Simulation summary

* LiMgN (space group F-43m), (110) surface, 5.3 Å film: HSE06 hybrid DFT surface energy 1.52 J/m²
* trigonal Ba₆PtNi (space group P3̄1c), (101̄0) slab, 13.2 Å film: HSE06 hybrid DFT (remark: doubtful: it includes the strain energy of another functional's geometry) surface energy 0.38 J/m²
* cubic RhPdNiAl (space group F4̄3m), (1 1 0) slab, 8.4 Å film: r2SCAN meta-GGA (remark: doubtful: it includes the strain energy of another functional's geometry) surface energy 1.82 J/m²
* monoclinic WTi₃Mo₂C₆ (space group C2/m), (1 0 0) slab, 13.7 Å film: r2SCAN meta-GGA surface energy 3.14 J/m²